{"compound": "C15 Mo2Zr", "system": "under uniaxial strain of +1.6% in the [110] direction", "method": "r²SCAN+rVV10", "density of states within about 0.2 eV of the Fermi level [states/eV per atom]": 0.515}
{"compound": "AlZnScO4", "space_group": "R3m, no. 160", "method": "HSE06", "theoretical smallest direct gap [eV]": 5.096}
{"compound": "InCuCl4", "space_group": "C2/m, no. 12", "method": "PBE+D3(BJ)", "remark": "doubtful", "hole mass (harmonic mean over directions) [m_e]": 3.381}
{"compound": "perovskite barium stannate", "system": "+2.4% biaxial strain in (110), no Poisson relaxation", "method": "PET-OMAD-S (machine-learned potential)", "remark": "without LO-TO splitting", "top optical phonon [cm⁻¹]": 557, "experiment": "BaSnO3 (cubic perovskite, Pm-3m): highest zone-centre phonon 723 cm⁻¹ (single crystal, LO3 mode, flux-grown, far-IR spectroscopy)"}
{"compound": "InAlP2", "space_group": "P3m1", "method": "PBE", "remark": "without LO-TO splitting", "top optical phonon [cm⁻¹]": 401}
{"compound": "Cr2VSr3O9", "space_group": "P63/mmc, no. 194", "method": "PBE+U", "largest spin moment on one atom [μB]": 2.450}
{"compound": "Ni3Cr", "space_group": "R-3m, no. 166", "method": "PBE", "density of states within about 0.2 eV of the Fermi level [states/eV per atom]": 1.516, "mean Fermi velocity [10⁵ m/s]": 2.427, "spin polarisation near the Fermi level [%]": -27.46, "largest spin moment on one atom [μB]": 0.437}
{"compound": "LiSb2", "space_group": "Pa-3, no. 205", "method": "PET-OMAD-S (machine-learned potential)", "remark": "without LO-TO splitting", "top optical phonon [cm⁻¹]": 425}
{"compound": "HgZn5S6", "space_group": "P3m1, no. 156", "method": "PBEsol", "hole mass (harmonic mean over directions) [m_e]": 0.510}
{"compound": "Hf2GeO6", "space_group": "P-3m1", "method": "MACE-MPA-0 (machine-learned potential)", "bulk modulus [GPa]": 232}
{"compound": "ordered Hf0.75Zr0.25O2", "space_group": "Cmmm, no. 65", "system": "at a pressure of 15 GPa", "method": "PBE0@PBE", "theoretical smallest direct gap [eV]": 6.273}
{"compound": "CdMgB4H16", "space_group": "Cmm2, no. 35", "method": "PBEsol", "volume [Å³ per atom]": 8.7}
{"compound": "AlGa3In2P6", "space_group": "Cm, no. 8", "system": "at a pressure of 6 GPa", "method": "LDA", "volume [Å³ per atom]": 18.3}
{"compound": "SnSi3O8", "space_group": "P2/m", "system": "Pm order", "method": "r2SCAN", "energy relative to the P2/m order [meV/atom]": -0.001}
{"compound": "ordered Hf0.5Ti0.5N", "space_group": "P4/mmm, no. 123", "method": "LDA", "density of states within about 0.2 eV of the Fermi level [states/eV per atom]": 0.382, "mean Fermi velocity [10⁵ m/s]": 7.830}
{"compound": "Zr2RuN3", "space_group": "P-3m1, no. 164", "method": "SevenNet-l3i5 (machine-learned potential)", "remark": "without LO-TO splitting", "top optical phonon [cm⁻¹]": 469}